Simulation summary

Mn₃Co₂As₅ in P6₃/mmc by r²SCAN => shear elastic modulus 52 GPa, elastic modulus 129 GPa
Zr36Au17C17PS in Cm by r²SCAN => shear elastic modulus 57 GPa, elastic modulus 153 GPa
Ti₂₁Mo₇N₃₀ in P3̄1m by r²SCAN => shear elastic modulus 174 GPa, elastic modulus 430 GPa
RhTlInPb in C222₁ by r²SCAN => shear elastic modulus 24 GPa, elastic modulus 63 GPa
ScBr₂ in P6₃/mmc by r2SCAN+D4 => shear elastic modulus 14 GPa, elastic modulus 36 GPa
Hf₁₅RuO₃₂ in P1 by r²SCAN => shear elastic modulus 100 GPa, elastic modulus 261 GPa
T12-germanium by r2SCAN+rVV10 => shear elastic modulus 48 GPa, elastic modulus 117 GPa [lab value: Ge (Fd-3m): shear modulus = 54.5 GPa (isotropic aggregate from single-crystal elastic constants), Young's modulus = 130 GPa]
FeAs₂O₄ in P4₂/mbc by r2SCAN+U+rVV10 => shear elastic modulus 25 GPa, elastic modulus 66 GPa
BaTi3O7 in P21/m by r²SCAN => shear elastic modulus 64 GPa, elastic modulus 161 GPa
BaZn₃(NH₂)₃ClF₄ in P1 by r²SCAN => shear elastic modulus 9 GPa, elastic modulus 25 GPa
Ba₃Pt₂Te in P6₃/mmc by r2SCAN+rVV10 => shear elastic modulus 16 GPa, elastic modulus 43 GPa
CdNiPd₃O₈ in R3̄m by r2SCAN+U => shear elastic modulus 55 GPa, elastic modulus 140 GPa
Mg₂ZnO₃ in C2/m by r²SCAN => shear elastic modulus 108 GPa, elastic modulus 268 GPa
BaBi4Ti4O15 in P1 by r²SCAN => shear elastic modulus 44 GPa, elastic modulus 115 GPa
HfRu₈Si₇ in R3̄m by r²SCAN => shear elastic modulus 112 GPa, elastic modulus 295 GPa
K₅Mo₄SbO₁₆ in P1̄ by r²SCAN => shear elastic modulus 14 GPa, elastic modulus 37 GPa
Cs₂SbOF₅ in Cm by r2SCAN+rVV10 => shear elastic modulus 14 GPa, elastic modulus 36 GPa
Sc₂ZrGa in P4/mmm by r²SCAN => shear elastic modulus 50 GPa, elastic modulus 122 GPa
CaAl2ThO6 in Pmn21 by r²SCAN => shear elastic modulus 121 GPa, elastic modulus 301 GPa
B2 ScRh by r²SCAN => shear elastic modulus 65 GPa, elastic modulus 171 GPa
LaRe₄Ge₂ in Pnnm by GGA-PBEsol => shear elastic modulus 96 GPa, elastic modulus 250 GPa
antifluorite diberyllium carbide by r²SCAN => shear elastic modulus 243 GPa, elastic modulus 524 GPa [lab value: Young's modulus = 314.4 GPa (CaF2 type)]
TcB₆O₁₂ in P1̄ by r2SCAN+rVV10 => shear elastic modulus 28 GPa, elastic modulus 71 GPa
tetragonal BiOBr in P4/nmm by r2SCAN+D4 => shear elastic modulus 25 GPa, elastic modulus 63 GPa